First-principles data

tetragonal LiAgIn2S4 in I-4 by r2SCAN+D3(BJ)-ATM => computed band gap 1.8 eV
Co8RhPt in P4/m by HSE06 => computed band gap 0.0 eV
rhombohedral Li3MoS3F3 in R3 by DD-PBE0 => computed band gap 1.3 eV
monoclinic Mg3ZnSeTe3 in Pm by HSE06 => computed band gap 2.4 eV
orthorhombic GeSi2 in Imma by HSEsol => computed band gap 1.0 eV
SnSiO4 in Pmn21, on the lattice of SnGeO4 by DD-RSH-CAM => computed band gap 4.5 eV
cubic LiTiRhPb in F-43m by PBEsol => computed band gap 1.0 eV
monoclinic Cs2KRbAu2P2 in Pm, at 2 GPa by LDA => computed band gap 0.5 eV
monoclinic InAl2GaAs2Sb2 in Pm, (010) in-plane biaxial strain of +1.5% by QSGW => computed band gap 1.0 eV
trigonal ZnAu in P-3m1, superlattice period 3 + 3 by HSE06 => computed band gap 0.0 eV [expt.: ZnAu (CsCl type, Pm-3m): band gap 0 eV (a metal, no gap)]
rhombohedral Ge2HfN4 in R3m by HSEsol => computed band gap 2.2 eV
orthorhombic Ga3PAs2 in Cmc21, constrained to the Al3PAs2 lattice by B3LYP => computed band gap 2.0 eV